First-principles data

* bare Mo(110) surface, reaction Ru(EtCp)2 → C14H17Ru* + H* (by C-H scission; Ru(EtCp)2 = bis(ethylcyclopentadienyl)ruthenium) at a full inhibitor layer of butylphosphonic acid (bound by BuPO3H2 → PC4H10O3* + ½ H2; 5.9 per nm²), less one molecule per cell,, lateral cell area 1.54 nm², under 10 Pa of gas: transition-state theory on r²SCAN+rVV10 (remark: not checked against measurements; a structure isn't fully relaxed; from a constrained structure, not a true saddle; the reference layer relaxed to a lower form; with estimated vibrations) Arrhenius activation energy of the reaction from the adsorbed state (250 °C) 3.93 eV, log10 of the prefactor of the reaction from the adsorbed state in s⁻¹ (250 °C) 12.9, log10 of the rate constant of the reaction from the adsorbed state in s⁻¹ (250 °C) -25.0, log10 of the reaction probability per collision (250 °C) -37.9
* gaseous InMe2Cl: PBE0-D3(BJ) In-C distance (centre to ligand) 2.135 Å, In-Cl distance (centre to ligand) 2.374 Å, intrinsic atomic orbital charge on the central In 1.01 e, Bader charge on the central In 1.32 e
* the aqueous cleavage of the Si-Si bond of Si(OH)2-Si on an edge of a ten-atom cage cut from silicon and capped with H, as on a (100) face (a cluster model of silicon) by water, 3 further explicit waters, in pure water, direct path with no adduct: ωB97M-V/SMD//B3LYP-D4 (remark: this method missed its lab check) Gibbs energy barrier at 25 °C (largest rise from the reactants or any minimum reached first) 66.1 kJ/mol, log10 of the Eyring rate per bond in s⁻¹ (25 °C, in pure water) 1.2
* α-cristobalite SiO2(101) (4.9 single silanols/nm²), ordered monolayer of the silanetriol C11H27NO3Si (O-H* + R-Si(OH)3 → O-Si(OH)2R* + H2O, R = 11-aminoundecyl), Γ = 4.9 molecules nm⁻², 2/cell: rev-vdW-DF2 (remark: this kind of calculation missed its lab check; such changes were mostly too negative; the silanes aren't cross-linked) change in work function on coating (the step in the vacuum level, with no band bending) -0.54 eV